When a complex of Ga on the Si site and an interstitial O atom in 4H-SiC in P6₃mc (4H phase, q = +1, Si and C lattice sites with 4 Si–C distances of 1.88–1.89 Å and 4 C–Si distances of 1.88–1.90 Å, respectively) is calculated with DFT-r2SCAN (remark: such values missed their lab check), the initial-state ΔEB(Si 2p) w.r.t. perfect crystal (one atom at r = 2.9 Å from defect center, higher-valued of 2 site types at this r) is 0.44 eV, the Si 2p initial-state CLS (binding-energy scale, perfect-crystal reference) of one atom at a distance of 3.0 Å from the defect centre is 0.45 eV, the average change in carbon 1s binding energy from its perfect-crystal value for 2 atoms 3.3 Å from the defect center (initial-state approximation) is 0.62 eV, the average change in silicon 2p binding energy from its perfect-crystal value for 2 atoms 3.6 Å from the defect center (initial-state approximation) is 0.20 eV, the average change in carbon 1s binding energy from its perfect-crystal value for 2 atoms 3.7 Å from the defect center (initial-state approximation) is 0.53 eV and the Si 2p initial-state CLS (binding-energy scale, perfect-crystal reference) of one atom at a distance of 3.9 Å from the defect centre is 0.40 eV.